DFT results

crystal, space group, method, result
CoF4, P21/c, UppASD on a fit to orders in HSE06, T_N used for spin dynamics 12 K
LiMnSb, P4/nmm, UppASD on a fit to orders in HSE06, T_N used for spin dynamics 444 K; frequency of the highest-energy spin-wave excitations at 300 K 25.8 THz; linewidth of the highest spin-wave mode at T = 300 K 2.0 THz
CsMnAs, P4/nmm, UppASD on a fit to orders in HSE06, T_N used for spin dynamics 408 K; frequency of the highest-energy spin-wave excitations at 300 K 20.3 THz; linewidth of the highest spin-wave mode at T = 300 K 2.5 THz